Computed values

FeCo3B4 [Pm]; r2SCAN; mass density: 7.46 g/cm³; formation energy with respect to competing phases: 26 meV atom⁻¹; E_coh: 5.68 eV/atom; DOS at EF: 0.28 per eV per atom
Co6Fe [C2/m]; r2SCAN; mass density: 8.76 g/cm³; formation energy with respect to competing phases: 6 meV atom⁻¹; E_coh: 4.77 eV/atom; DOS at EF: 0.86 per eV per atom
half-Heusler PdSbY; r2SCAN; mass density: 7.41 g/cm³; formation energy with respect to competing phases: -141 meV atom⁻¹; E_coh: 4.83 eV/atom
CPV3 [Cmcm]; r2SCAN; mass density: 5.81 g/cm³; formation energy with respect to competing phases: 11 meV atom⁻¹; E_coh: 5.80 eV/atom; DOS at EF: 0.69 per eV per atom
NbPS [Immm]; r2SCAN; mass density: 5.28 g/cm³; formation energy with respect to competing phases: 42 meV atom⁻¹; E_coh: 5.22 eV/atom; DOS at EF: 0.46 per eV per atom [measured: density = 5.29 g/cm³ (powder)]
CoSiTa [Pnma]; r2SCAN; mass density: 11.38 g/cm³; formation energy with respect to competing phases: -119 meV atom⁻¹; E_coh: 6.46 eV/atom; DOS at EF: 0.22 per eV per atom
Cu2HgS2SiTe2 [C2]; r2SCAN; mass density: 6.02 g/cm³; formation energy with respect to competing phases: 77 meV atom⁻¹; E_coh: 3.20 eV/atom
H2Na2Ni3O10P2 [C2/m]; r2SCAN+U; mass density: 3.82 g/cm³; formation energy with respect to competing phases: -7 meV atom⁻¹
Ca2P2Sr [P-3m1]; r2SCAN; mass density: 2.66 g/cm³; formation energy with respect to competing phases: -41 meV atom⁻¹; E_coh: 3.90 eV/atom
Be4SeTe3 [P-4m2]; r2SCAN; mass density: 4.87 g/cm³; formation energy with respect to competing phases: 28 meV atom⁻¹; E_coh: 3.62 eV/atom
BaO2Zn [P3121]; r2SCAN; mass density: 5.80 g/cm³; formation energy with respect to competing phases: -11 meV atom⁻¹; E_coh: 4.56 eV/atom
As2CaMgSr [Cmc21]; r2SCAN+rVV10; mass density: 3.81 g/cm³; formation energy with respect to competing phases: -23 meV atom⁻¹; E_coh: 3.72 eV/atom
orthorhombic Cu4S4Sn; r2SCAN; mass density: 5.06 g/cm³; formation energy with respect to competing phases: 55 meV atom⁻¹; E_coh: 3.74 eV/atom [measured: density = 4.86 g/cm³ (β, orthorhombic, from X-rays)]
Hf2N [Pnnm]; r2SCAN; mass density: 13.41 g/cm³; formation energy with respect to competing phases: 5 meV atom⁻¹; E_coh: 7.19 eV/atom; DOS at EF: 0.38 per eV per atom
Fe5Ti [Cmmm]; r2SCAN; mass density: 7.44 g/cm³; formation energy with respect to competing phases: 31 meV atom⁻¹; E_coh: 4.75 eV/atom; DOS at EF: 0.65 per eV per atom
NaCuMg3V3O12 [C2/c]; r2SCAN+U; mass density: 3.51 g/cm³
BI3 [P63/m]; rev-vdW-DF2; mass density: 4.31 g/cm³ [measured: density = 3.96 g/cm³ (298 K)]
ReAlGe [P4/nmm]; r2SCAN; mass density: 11.05 g/cm³; formation energy with respect to competing phases: 33 meV atom⁻¹; E_coh: 5.18 eV/atom
Pd2SeI2 [I41/amd]; optB86b-vdW; mass density: 5.27 g/cm³; formation energy with respect to competing phases: 86 meV atom⁻¹
Hg4Ni [Im-3m]; r2SCAN; mass density: 12.75 g/cm³; E_coh: 1.31 eV/atom; DOS at EF: 0.25 per eV per atom
BrSb2Te [R-3m]; r2SCAN+rVV10; mass density: 5.64 g/cm³; formation energy with respect to competing phases: 25 meV atom⁻¹; E_coh: 2.66 eV/atom
Mn5Ge [P-1]; r2SCAN; mass density: 6.72 g/cm³; formation energy with respect to competing phases: 60 meV atom⁻¹; E_coh: 3.39 eV/atom; DOS at EF: 0.65 per eV per atom
Mn2In2O7 [Fd-3m]; r2SCAN; mass density: 6.53 g/cm³; formation energy with respect to competing phases: -15 meV atom⁻¹; E_coh: 4.78 eV/atom
Cd2Te3Zn [Cc]; r2SCAN+rVV10; mass density: 5.77 g/cm³; formation energy with respect to competing phases: 4 meV atom⁻¹; E_coh: 2.49 eV/atom